Zr2TiSn2Se10 [P3m1] by r²SCAN+D3(BJ) -> calculated largest eigenvalue gap in the neighborhood of the Fermi level 0.349 eV, calculated energy of the lowest unoccupied state relative to the highest occupied state 0.349 eV
MgZnO2 [P3m1], Al substituting for Zn, 1 in 9 by PBEsol -> calculated largest eigenvalue gap in the neighborhood of the Fermi level 1.767 eV, calculated energy of the lowest unoccupied state relative to the highest occupied state 0.000 eV [experiment: Mg0.5Zn0.5O (alloy): band gap = 4.5 eV (film, metastable solid solution)]
rhombohedral KNbO3, Mn_Nb defect, 1 in 7 by PBEsol -> calculated largest eigenvalue gap in the neighborhood of the Fermi level 1.254 eV, calculated energy of the lowest unoccupied state relative to the highest occupied state 0.000 eV
NaLi2AsO4 [Pmn2_1], Pt_Li defect, 12.5% Pt by GW (G0W0 from HSE06) -> calculated largest eigenvalue gap in the neighborhood of the Fermi level 3.914 eV, calculated energy of the lowest unoccupied state relative to the highest occupied state 3.914 eV